Computed values

Crystal, System, Functional, Remark, Result
SiO2 layer on Si0.75Ge0.25(110) strained to match silicon in-plane, "Si dangling bond (backed by three Si, a centre of the Pb family) near the interface, 0.9 Å into the Si0.75Ge0.25 from interface 1, total charge 0, reaction: Si-H + HF → Si-F + H2", HSE06, one path at one site in one model; not checked against measurements, energy of the initial state relative to the neutral passivated site alone and HF in the gas -0.09 eV; energy of the transition state relative to the neutral passivated site alone and HF in the gas 1.61 eV; energy of the final state relative to the neutral passivated site alone and HF in the gas -0.65 eV; reaction energy from separated reactants to separated products -0.76 eV
"near-interfacial As-centered dangling bond (back-bond atoms: 2 Ga) in Al2O3-covered, As-terminated GaAs(001)", "0.7 Å into the GaAs from interface 1, the upper As-terminated (001) face of GaAs against Al2O3, total charge 0, reaction: among the atoms of As-H + HF, a step that breaks As-H and F-H and forms As-As and H-H", r2SCAN+rVV10, "one path at one site in one model; the start was held apart, and is no minimum; not checked against measurements", energy of the initial state relative to the neutral passivated site alone and HF in the gas -0.46 eV